Task: estimate the transition-state theory on ωB97M-V//r²SCAN+rVV10 result for the reaction [C6H4N3]* + HfCl4 → Cl* + [C6H4N3]HfCl3 at a full inhibitor layer of benzotriazole (bound by benzotriazole + OH* → C6H4N3* + H2O; 2.1 per nm²), less one molecule per cell, on amorphous SiO2 with 4.1 OH per nm² (1.45 nm² cell, gas at 10 Pa) (remark: not checked against measurements; an unconfirmed saddle; one patch of a glass that a learned potential made; the reference layer relaxed to a lower form; the slab has a lower form; with estimated vibrations).
Answer: base-10 logarithm of the per-site net rate in s⁻¹ at 150 °C, assuming no competing reactions -7.3, base-10 logarithm of the per-site net rate in s⁻¹ at 250 °C, assuming no competing reactions -2.7 and base-10 logarithm of the per-site net rate in s⁻¹ at 350 °C, assuming no competing reactions -0.7

Q: What does rev-vdW-DF2 give for an adsorbed gold cluster of 6 atoms on single-layer WSe2 (lowest form found, unreacted with the surface) (remark: the same calculation in r2SCAN+rVV10 missed its lab check)?
A: The island binding energy per atom with respect to well-separated adatoms (> 0 if bound) is 1.37 eV, the energy per atom above the bulk-metal reference is 1.13 eV, the E_bind per atom, free-atom reference (positive = stable) is 2.24 eV, the fragmentation energy, N → 4 + 2 atoms, both fragments adsorbed is 1.58 eV and the fragmentation energy, N → 3 + 3 atoms, both fragments adsorbed is 2.54 eV.

Q: What does scalar-relativistic r²SCAN give for the Y + Sb system (two neutral atoms in free space) (lowest electronic state found, spin-unrestricted) (remark: spin-contaminated, so the true ground state's may differ)?
A: The excess of α over β electrons at an interatomic distance of 0.45 Å is 0.00, the excess of α over β electrons at an interatomic distance of 1.8 Å is 0.00 and the excess of α over β electrons at an interatomic distance of 2 Å is 0.00.

Task: estimate the r²SCAN+rVV10 result for the etch step PF3(g) → F (on 2 Mg) + PF2 (on 2 Mg and 1 O) (PF3 breaking its P-F bond) on clean MgO(100) surface (1.41 nm² cell) (remark: the product is barely a minimum).
Answer: zero-point energy difference, product minus isolated reactants 0.02 eV

Task: estimate the PBEsol on r²SCAN+rVV10 geometries result for w-Al0.870Sc0.130N with a 180° domain wall on (21-30) (an IDB* with a kink every 2½ cells, whose step moves those kinks, one random arrangement of 216 sites) (remark: not checked against measurements).
Answer: domain wall energy per unit area 236 mJ/m²

Task: estimate the transition-state theory on ωB97M-V//r²SCAN+rVV10 result for tetrakis(tert-butoxo)hafnium adsorbed on a full inhibitor layer of (dimethylamino)trimethylsilane (bound by SiMe3(NMe2) + H* → SiC3H9* + C2H7N; 2.5 per nm²) on a-HfO2 (6.7 OH/nm²) (1.19 nm² cell) (remark: not checked against measurements; crowded by its periodic images; one patch of a glass that a learned potential made; with estimated vibrations).
Answer: Arrhenius activation energy for molecular desorption (250 °C) 1.03 eV, 150 °C rate constant for desorption as the intact molecule, as log10(k/s⁻¹) 8.5, 250 °C rate constant for desorption as the intact molecule, as log10(k/s⁻¹) 10.9 and 350 °C rate constant for desorption as the intact molecule, as log10(k/s⁻¹) 12.5

Task: estimate the DD-PBE0 on HSE06 geometries result for interstitial C next to interstitial N in 4H-SiC (P63mc) (4H polytype, charge 0, spin 1/2, about C1 symmetry, nucleus: Si with 4 C at 1.85 to 1.90 Å, 2.76 Å from the atom with the most spin) (remark: this charge is never the stable one).
Answer: ∫(ρ↑ − ρ↓) dV over the atom's Voronoi cell 0.041 electrons

Task: estimate the HSE06 on r²SCAN geometries result for an Ga atom inserted into amorphous SiBCN containing 8% H (Fermi level at mid-gap) (remark: not checked against measurements; the glass is a bond-switching model; the guest binds to a flaw of the glass in some cells).
Answer: thermodynamically stable charge state 1 e

Task: estimate the HSE06-D3(BJ)//r²SCAN+rVV10 result for the reaction Ni* + 2 Cl* + H2(g) → Ni vacancy + NiHCl(g) + HCl(g) at a top Ni atom (originally bonded to 5 Cl) on NiCl2(10-14) slab (1.44 nm² cell) (remark: r2SCAN+rVV10 missed its lab check on which materials etch).
Answer: overall energy of reaction per atom etched 4.74 eV

Task: estimate the HSE06 hybrid DFT result for tetragonal Mo5Si3 (I4/mcm) (remark: not checked against measurements).
Answer: specific Sharvin conductance, (001) plane 0.390 ×10¹⁵ S/m², specific Sharvin conductance, (100) plane 0.462 ×10¹⁵ S/m², specific Sharvin conductance, (110) plane 0.429 ×10¹⁵ S/m², specific Sharvin conductance, (101) plane 0.412 ×10¹⁵ S/m², specific Sharvin conductance, (111) plane 0.419 ×10¹⁵ S/m² and ballistic conductance per area, mean over all planes 0.435 ×10¹⁵ S/m²

Q: What does r²SCAN on r²SCAN+rVV10 geometries give for an F atom (bonded to Hf, and to Ru of the surface; one of 3 alike) of intact adsorbed HfF4 on pristine Ru(0001) (coverage 0.99 per nm²)?
A: The Bader effective charge of fluorine in the ground state is -0.72 e, the final-state Bader charge of F, including the core-hole charge is -0.03 e, the adsorbate's uptake of Bader electrons in response to core ionisation (overstates the charge transfer) is 0.47 and the range (max − min) of F 1s shifts over like atoms in the initial-state approximation is 0.36 eV.

Task: estimate the r2SCAN meta-GGA result for an In atom (bonded to 6 O; 3.76 Å from the defect) at an O vacancy holding one H (charge +1; as H on metal; the missing O was bonded to 1 In, 1 Ga and 1 Zn; nearest metals Ga at 1.8 Å, Zn at 2.0 Å, In at 2.5 Å, Zn at 3.3 Å and In at 3.8 Å) in amorphous In-Ga-Zn oxide (In:Ga:Zn = 5:1:6) (remark: such values missed their lab check, which had only other elements; a learned potential made the glass; the sign means little, as η is near 1).
Answer: ¹¹⁵In quadrupolar coupling constant C_Q 181 MHz and EFG asymmetry parameter η 0.92

Task: estimate the optB88-vdW//rev-vdW-DF2 result for the surface reaction SiCl3OC(CH3)(CHC(CH3)(O))(ads) → acac(ads) + SiCl3(ads) on CsCl-type RuSi(110) with Ru/Si termination (acac: acetylacetonate) (remark: the same calculation in rev-vdW-DF2 missed its lab check; DFT didn't follow the whole path).
Answer: saddle-point energy with respect to the gaseous reactant -0.54 eV

Q: What does r²SCAN+rVV10//rev-vdW-DF2 give for an adlayer of NO on Al-terminated RuAl(100) (1.07 nm² cell) (remark: not checked against measurements; the surface itself rearranges; at best metastable in rev-vdW-DF2)?
A: The mean adsorption energy per adsorbate at 10.2 per nm² (negative values mean binding) is -2.73 eV and the mean adsorption energy per adsorbate at 11.2 per nm² (negative values mean binding) is -2.53 eV.

Q: What does rev-vdW-DF2//r²SCAN+rVV10 give for the reaction GeH3* + H* → GeH2* + H2(g) (elimination from an adsorbed fragment; the group's H leaves with the other site's H, and its Ge atom bonds to that site) at the two atoms of one dimer (Si-GeH3 and Si-H) on otherwise H-covered Si(001)-2×1 (2.36 nm² cell) (remark: not checked against measurements; a lower path may exist; the saddle may be that of another motion)?
A: The forward reaction barrier, Ea,fwd is 2.44 eV and the reverse activation energy from the adsorbed products is 1.32 eV.

Task: estimate the r²SCAN with semicore states result for an O atom (bonded to 1 In, 1 Ga and 2 Zn at 1.86 to 2.20 Å) (the higher in coupling of 2 such) in amorphous In-Ga-Zn oxide (In:Ga:Zn = 2:1:3) (defect-free, quenched sample 2) (remark: such values missed their lab check; a learned potential made the glass).
Answer: electric quadrupole coupling constant C_Q of the O-17 nucleus 2.60 MHz

Q: What does RPBE//rev-vdW-DF2 give for atomic O adsorbed on Si-terminated MnP-type RhSi(011) (axes b < a < c) (remark: the same calculation in rev-vdW-DF2 missed its lab check)?
A: The ΔE_form (ref. H2O(g) and H2(g)) is 0.43 eV.

Task: estimate the r2SCAN meta-GGA result for anion-substituted wurtzite Al0.75Sc0.25N with 2.08 C and 2.08 O atoms per 100 anion sites (stress-free, one quasi-random Al36Sc12CN46O cell) (remark: not checked against measurements).
Answer: a-axis lattice constant 3.232 Å and c-axis length 4.985 Å

Task: estimate the PBEsol ΔSCF on HSE06 geometries result for a Hf atom (bonded to 7 O at 1.91 to 2.29 Å; 1.7 Å into the amorphous HfO2 from the interface) in a stack of HfO2/Ge(001) stack (remark: atoms' shifts narrowly missed their lab check; one small model of the interface; the frozen core made Hf's shifts 21% too large in test molecules).
Answer: Hf 4f core-level shift with respect to the mean binding energy in the a-HfO2 interior -0.49 eV, Hf 4f BE shift due to initial-state effects, relative to the average BE inside the a-HfO2 layer -0.35 eV and final-state (relaxation) component of the Hf 4f chemical shift referenced to the mean peak position inside the amorphous HfO2 -0.14 eV

Q: What does RPBE//rev-vdW-DF2 give for the H-loss step CH3C* → CH2C* + H* on the ScSi(010) slab (Sc/Si-terminated, bulk cell edges c < a < b) (remark: not checked against measurements)?
A: The surface reaction energy ΔE, each adsorbate in its own cell is 0.09 eV.

Q: What does r²SCAN with half a core hole give for an O atom (neighbours Ga at 1.84 Å (which has 4 O), Ga at 1.84 Å (4 O), Zn at 2.00 Å (4 O)) in amorphous In-Ga-Zn oxide (In:Ga:Zn = 1:3:2) (defect-free, quenched sample 1, rearranged to a lower form, 1 eV broadening, energy scale calibrated to ZnO's measured peak) (remark: not checked against measurements; a learned potential made the glass)?
A: The maximum cross section σ_max of the sole O K-edge absorption peak is 1.40 Mb.

Task: estimate the HSE06 on r²SCAN+rVV10 geometries result for GaN:Sc (25 cat%), layered hexagonal structure with the layers fixed flat (clamped to the wurtzite phase's (0001) plane at +1% biaxial strain, one quasi-random Ga36Sc12N48 cell) (remark: not checked against measurements).
Answer: film energy relative to the wurtzite-type film 340.4 meV per formula unit

Task: estimate the GGA-PBEsol result for Cu_5 cluster on uncovered β-Si3N4(0001) (unreacted with the surface) (remark: the same calculation in r2SCAN+rVV10 missed its lab check; the program warned about an electronic state; the surface is metastable, as it has a lower form).
Answer: energy of the heaped or upright form less the flat-lying form 0.42 eV

Task: estimate the HSE06 hybrid DFT result for a magnesium-on-gallium substitution adjacent to a vacancy on the oxygen sublattice (MgGa–VO) in monoclinic gallium(III) oxide (charge 0, spin 1/2, on the O site with 3 Ga at a mean 1.91 Å and the Ga site with 6 O at a mean 2.00 Å, about C1 symmetry, nucleus: O with 3 Ga at 1.85 to 1.91 Å, 3.47 Å from the atom with the most spin) (remark: this charge is never the stable one).
Answer: p-projected spin magnetization within the atom's PAW sphere 0.009 electrons